Computed values

DFT (r2SCAN) run on Cu2GaAlSe4 (Fmm2) finished: calculated electronic band gap = 0.62 eV [experimental value: CuAl0.5Ga0.5Se2 (alloy): band gap = 2.21 eV (single crystal, 10 K, from A exciton series, wavelength-modulated reflectivity)]
r2SCAN+D3(BJ) run on C6H4S4 (P21/c), at 6 GPa (remark: without LO-TO splitting) finished: highest optical phonon frequency at Γ = 3267 cm^-1
MS-PBEl run on NbPt5Zn2 (I4/mmm) finished: mean density of states in a window of roughly ±0.2 eV centred on EF = 0.400 states/eV per atom
PBEsol+DMFT run on GaNV3 (Cmcm, orthorhombic) finished: maximum dynamically screened moment of a d shell in the paramagnetic state = 0.248 μB, instantaneous d-shell moment (maximum over sites) = 1.867 μB, quasiparticle mass enhancement = 1.367
DFT (PBEsol) run on AsC2Mn4Ni (P-6m2, hexagonal), +0.8% biaxial strain in the (11-20) plane finished: mean density of states in a window of roughly ±0.2 eV centred on EF = 0.735 states/eV per atom, spin polarization P close to the Fermi level = -11.46 %, largest single-site spin moment (m_max) = 2.070 μB, E(ε) − E(0) = 1.359 meV atom⁻¹, avg. in-plane stress (+ = tension) = 2.650 GPa
DFT (r2SCAN) run on CSi4Sn3 (Cm, monoclinic), at 1.5 GPa finished: maximum distance from C to its first-shell neighbors = 2.191 Å, volume strain εV = -1.960 %
hybrid DFT (HSE06) run on Br4I2K2Ti (C2/m, monoclinic) finished: calculated Eg^dir = 2.473 eV
r2SCAN+D3(BJ) run on Au4BiHf4Sb3 (Fmm2, orthorhombic) finished: E_form = -0.35 eV per atom
vdW-DF-cx run on AlCoCuNi (P4mm, tetragonal), on the lattice of RuNiCuAl finished: calculated electronic band gap = 0.00 eV
DFT (r2SCAN) run on BCTi4 (Imma, orthorhombic), at 8 GPa finished: maximum distance from Ti to its first-shell neighbors = 2.146 Å, volume strain εV = -5.418 %
hybrid DFT (HSE06) run on GeSi5 (C222, orthorhombic) finished: volume = 20.4 Å^3/atom
DFT (PBEsol) run on AlGaInN3 (I2_12_12_1, orthorhombic) (remark: doubtful: a label or description may not fit the structure that was computed) finished: total energy minus that of the Pmm2 configuration in which 60% of pairs are unlike = -5.619 meV atom⁻¹